Within HISS+SOC, Ta2WMn (space group Pmma, orthorhombic) is found to have an electronic density of states near the Fermi level (within about 0.2 eV) of 0.436 states/eV per atom.

Within optB88-vdW, a (11-20)-cut slab of MgSc2Au4In (roughly 12 Å in thickness, a {110} face of the cubic parent, outermost indium substituted with gallium) is found to have an electronic density of states near the Fermi level (within about 0.2 eV) of 0.541 states/eV per atom.

Within DFT-r2SCAN, a (11-20) film of RhCo3Pt (about 8 Å thick, with Ni for the outermost Rh) is found to have an electronic density of states near the Fermi level (within about 0.2 eV) of 0.855 states/eV per atom, a spin polarisation of the electronic states near the Fermi level of -63.52 % and a highest spin moment of any atom of 2.140 μ_B.

The (010) face of CoCrP2 (space group Pmc2_1, orthorhombic) (11.5 Å thin film) was studied in DFT-r2SCAN, where its electronic density of states near the Fermi level (within about 0.2 eV) equals 0.455 states/eV per atom, its spin polarisation of the electronic states near the Fermi level equals -15.27 % and its highest spin moment of any atom equals 1.874 μ_B.

Within r2SCAN+rVV10, V9Ir (space group C2/m, monoclinic) is found to have an electronic density of states near the Fermi level (within about 0.2 eV) of 1.126 states/eV per atom.

Within DFT-HSE06, the (010) surface of TaMn2B4 (space group Immm) (4.7 Å film) is found to have an electronic density of states near the Fermi level (within about 0.2 eV) of 0.293 states/eV per atom, a spin polarisation of the electronic states near the Fermi level of 22.43 % and a highest spin moment of any atom of 3.477 μ_B.

Within DFT (LDA), the (010) face of TaNiGe (space group Pnma, orthorhombic) (7.5 Å thin film) is found to have an electronic density of states near the Fermi level (within about 0.2 eV) of 0.823 states/eV per atom.

The (100) face of UBC (space group Cmcm, orthorhombic) (5.4 Å thin film) was studied in DFT-r2SCAN, where its electronic density of states near the Fermi level (within about 0.2 eV) equals 1.237 states/eV per atom.

The (10-10) face of Y3PTe2 (space group P-3m1, trigonal) (10.7 Å thin film) was studied in r2SCAN+SOC, where its electronic density of states near the Fermi level (within about 0.2 eV) equals 0.526 states/eV per atom.

Within r2SCAN+SOC, the (110) face of ScHfZn2 (space group Fm-3m, cubic) (4.6 Å thin film) is found to have an electronic density of states near the Fermi level (within about 0.2 eV) of 1.188 states/eV per atom.

Within DFT-PBEsol, Sr2Ni2Sn2N (space group C2/m, monoclinic) is found to have an electronic density of states near the Fermi level (within about 0.2 eV) of 0.519 states/eV per atom, a G_H of 27.41 GPa, a Young's modulus (Voigt–Reuss–Hill average) of 70.80 GPa, a Poisson's ratio (Voigt–Reuss–Hill average) of 0.292, a longitudinal sound velocity v_l (polycrystalline) of 3.872 km s⁻¹ and a polycrystalline shear wave velocity of 2.100 km s⁻¹.

The (11-20) face of HgAsP (space group R3m, rhombohedral) (3.5 Å thin film) was studied in DFT-PBEsol, where its electronic density of states near the Fermi level (within about 0.2 eV) equals 0.413 states/eV per atom.